compound  symmetry  case  theory  remark  result
Ti₃NbPd₈  C2/m, No. 12  -  PBEsol  -  lowest zone-centre optic mode frequency (negative when imaginary) 44.39 1/cm
Sc₂SiTe  R3m, No. 160  on the lattice of Sc2GeTe  PBEsol  -  resistivity–mean free path product in the basal plane 37.27 10⁻¹⁶ Ω m²; c-axis resistivity–mean free path product 29.64 10⁻¹⁶ Ω m²
Sr3CaS3O  Amm2  -  MS-PBEl  -  formation energy -2.23 eV per atom
NiIn₂  Fm3̄m, No. 225  +2% biaxial strain in the (001) plane  HSE06  without LO-TO splitting  ω_max(Γ) 166 1/cm
AsP₃Te₆  Pm, No. 6  -  rVV10  doubtful: the cells may differ in a second way, such as a distortion that only some of them made, so their differences needn't come from the stated change  computed VBM–CBM gap 0.00 eV
Nb₂Ni  P6₃/mmc, No. 194  -  MACE-MPA-0 (machine-learned potential)  without LO-TO splitting  ω_max(Γ) 175 1/cm
Sr₂ScO₃H  I4mm, No. 107  -  r2SCAN  without LO-TO splitting  ω_max(Γ) 1050 1/cm
Ti₂VSi₃  Amm2, No. 38  at 8 GPa  HISS  -  density of states within about 0.2 eV of the Fermi energy 0.261 states/eV per atom